clean Si(001)-(2×1) surface, band of the antisymmetric Si-C stretch of C bonded to four Si (mixed with the rock of SiH3 bonded to Si; rock of SiH2 bonded to C and Si; the lower in wavenumber of 2 such; one mode per cell) at the reacting site after the step Si2H6(g) → Si2H5* + H* (at the two atoms of one dimer (bare Si and bare C)), 2.4 nm² cell by DFT-PBEsol (remark: not checked against measurements; the product may have lower forms; less sure, as it couples to atoms that were held) => infrared intensity (per cell, field normal to the surface) 0.3 km/mol
a-Al₂O₃ functionalized with OH at 7.2 groups/nm², Si atom (in a molecule with no bond to the surface; bonded to 3 H and N; one of 3 alike) of intact adsorbed trisilylamine, coverage 0.90 per nm² by r2SCAN on r2SCAN+rVV10 geometries (remark: one small patch, and a learned potential made the glass; the surface is metastable, as it has a lower form) => Bader charge of Si (ground state) 2.76 e, Bader charge of Si (with the core hole, counting its charge) 2.12 e, adsorbate's gain of Bader electrons with the core hole (which overstates the charge transfer) 0.10, range of the initial-state Si 2p3/2 shifts over the like atoms (highest less lowest) 0.27 eV
aqueous reaction in which a water molecule, assisted by HF, cleaves the Si-Cl bond of SiCl₂(OH)-Cl, 3 further explicit waters, etchant at 1 mol/L, associative path by r2SCAN-D4/SMD//B3LYP-D4 (remark: this method missed its lab check; another of the molecules may react from a side branch more easily) => Gibbs energy barrier at 25 °C (largest rise from the reactants or any minimum reached first) 43.7 kJ/mol, log10 of the Eyring rate per bond in s⁻¹ (25 °C, 1 mol/L of etchant) 5.1
V₂AlC (P6₃/mmc, no. 194), Au_Al by DFT (r2SCAN) => magnetic moment of Au 0 μB, relaxation volume 3.9 Å³, shortest Au-V distance 2.77 Å, shortest Au-Al distance 2.84 Å